Computed values

At the r2SCAN level, Ca1 F6 Lu1 Rb1 (space group P-6, No. 174) shows a CBM effective mass of 0.56 m_0.
At the vdW-DF-cx level, Co1 Mn1 O6 Y2 (space group R-3, No. 148) shows a net spin moment of 0.40 Bohr magnetons per atom.
At the MS-PBEl level, C5 Mo3 Ti1 W1 (space group Amm2, No. 38) shows a mean density of states in a window of roughly ±0.2 eV centred on EF of 0.452 states/eV per atom.
At the HSE12s level, Cd1 S1 Sn1 (space group P3m1, No. 156) (-1.2% (0001) biaxial strain) shows a calculated band gap of 0.00 eV.
According to r2SCAN, Ag1 Sb1 Te1 (space group Pnma, No. 62) has a K0 of 39 GPa.
At the r2SCAN+D3(BJ) level, C12H8Br2AuN4 (space group P-1, No. 2) (remark: doubtful: the cells may be in different spin or electronic states, so their differences needn't come from the stated change) shows an E_f of 0.02 eV atom⁻¹.
According to PBEsol, Al2 Ba2 In1 S8 V1 (space group P-42m, No. 111) has a Voigt–Reuss–Hill shear modulus of 15.83 GPa, an E_Hill of 41.04 GPa, an elastic constant C11 of 56.55 GPa, an elastic constant C12 of 17.15 GPa, an elastic constant C13 of 17.68 GPa and an elastic constant C33 of 91.09 GPa.
At the r2SCAN level, sodium lanthanum titanate (space group P4/mmm, No. 123) (lattice fixed to that of NaLaZr2O6) shows an average nearest-neighbor distance of 2.214 angstrom and an average distance from the Ti site to its 6 nearest neighbors of 2.067 angstrom.